Crystal & Case & Functional & Remark & Result \\
\hline
a 5-layer stack of WS2 in AbA CaC BcB CaC AcA stacking & sites lettered from the bottom, anions in capitals & rev-vdW-DF2 & not checked against measurements & cell parameter a (kept at the isolated-layer value) 3.170 Å; binding energy per pair of adjacent layers 22.63 meV/Å^2; potential step (top vacuum minus bottom vacuum) 61.0 mV; out-of-plane 2D polarization (positive upward) 0.540 pC/m \\
a parallel bilayer of MoS2 sliding from AbA BcB to AbA CaC stacking & under a vertical pressure of 8 GPa, sites lettered from the bottom, anions in capitals & rev-vdW-DF2 & not checked against measurements & cell parameter a (kept at the isolated-layer value) 3.163 Å; change in electrostatic potential difference across the slab (vacuum above minus vacuum below) 288.6 mV; out-of-plane 2D switchable polarisation (magnitude of ΔP$_{z}$/2) 1.277 pC/m; 2D elastic stiffness constant C$_{11}$ of the monolayer 137.9 N/m; 2D elastic stiffness constant C$_{12}$ of the monolayer 32.2 N/m \\
5-layer stack of BN in Ab Ca Ab Bc Ca stacking & sites lettered from the bottom, anions in capitals & optB86b-vdW & not checked against measurements & cell parameter a (kept at the isolated-layer value) 2.510 Å; binding energy per pair of adjacent layers 25.54 meV/Å^2; potential step (top vacuum minus bottom vacuum) 291.8 mV; out-of-plane 2D polarization (positive upward) 2.584 pC/m \\
a bilayer of α-In2Se3 (fourfold side down) on α-In2Se3 (fourfold side up) sliding from AcBbA BcCaB to AcBbA CaAbC stacking & at +4% biaxial strain, sites lettered from the bottom, anions in capitals & DFT-LDA & not checked against measurements & lattice constant (fixed at the monolayer value under this strain) 4.141 Å; change in electrostatic potential difference across the slab (vacuum above minus vacuum below) -49.8 mV; out-of-plane 2D switchable polarisation (magnitude of ΔP$_{z}$/2) 0.220 pC/m; maximum interlayer shear stress 444 MPa; 2D elastic stiffness constant C$_{11}$ of the monolayer 54.8 N/m; 2D elastic stiffness constant C$_{12}$ of the monolayer 19.8 N/m \\
a 5-layer stack of WSe2 in AbA BcB AbA CaC AcA stacking & sites lettered from the bottom, anions in capitals & rev-vdW-DF2 & not checked against measurements & cell parameter a (kept at the isolated-layer value) 3.299 Å; binding energy per pair of adjacent layers 22.64 meV/Å^2; potential step (top vacuum minus bottom vacuum) 53.4 mV; out-of-plane 2D polarization (positive upward) 0.473 pC/m \\
R-stacked bilayer MoSe$_{2}$ sliding from the AbA BcB to the AbA CaC configuration & under a vertical pressure of 1 GPa, sites lettered from the bottom, anions in capitals & r2SCAN+rVV10 & not checked against measurements & cell parameter a (kept at the isolated-layer value) 3.302 Å; change in electrostatic potential difference across the slab (vacuum above minus vacuum below) 124.7 mV; out-of-plane 2D switchable polarisation (magnitude of ΔP$_{z}$/2) 0.552 pC/m; barrier height along the sliding path 21.34 meV per unit cell; activation energy per unit area for layer sliding 2.260 meV/Å^2; maximum interlayer shear stress 597 MPa \\
4-layer stack of InSe in AbbA BaaB AccA CaaC stacking & sites lettered from the bottom, anions in capitals & optB86b-vdW & not checked against measurements & cell parameter a (kept at the isolated-layer value) 4.022 Å; binding energy per pair of adjacent layers 18.61 meV/Å^2; potential step (top vacuum minus bottom vacuum) -7.1 mV; out-of-plane 2D polarization (positive upward) -0.063 pC/m \\